{"formula": "Rb2YScS4", "case": "(11-20) film, about 8 Å thick, with Na for the outermost Rb", "xc": "HSE12", "theoretical Eg (direct) [eV]": 3.824}
{"formula": "Li3ClI2", "sg": "Imm2", "case": "(100) surface, 8.6 Å film", "xc": "HSE12s", "theoretical Eg (direct) [eV]": 5.500}
{"formula": "tetragonal ZnSb2", "sg": "P43212", "case": "(001) surface, 10.5 Å thick layer", "xc": "HSE12s", "theoretical Eg (direct) [eV]": 1.795}
{"formula": "hexagonal Ca2Cu2PAs", "sg": "P-6m2", "xc": "DFT (r2SCAN)", "remark": "doubtful: the gap is so narrow that the bands may be crossed or inverted", "theoretical Eg (direct) [eV]": 0.977}
{"formula": "tetragonal Cs2HgF4", "sg": "I4/mmm", "case": "(001) surface, 21.4 Å thick layer", "xc": "N12-SX", "theoretical Eg (direct) [eV]": 5.066}
{"formula": "monoclinic Hf2Zr2SnS10", "sg": "C2/m", "case": "atomically thin sheet, N = 2 layers", "xc": "HSE06+D3(BJ)", "theoretical Eg (direct) [eV]": 2.201, "harmonic average of the effective mass of holes over crystal directions [m_0]": 0.431}
{"formula": "rocksalt SrS", "case": "(110) surface, 10.6 Å thick layer", "xc": "DFT (r2SCAN)", "theoretical Eg (direct) [eV]": 2.396, "lab value": "bulk SrS (NaCl structure, Fm-3m): smallest direct gap 4.83 eV (2 K, at X)"}
{"formula": "tetragonal CdHgTe2", "sg": "I-42d", "case": "(110) surface, 9.2 Å thick layer", "xc": "HISS", "theoretical Eg (direct) [eV]": 1.936}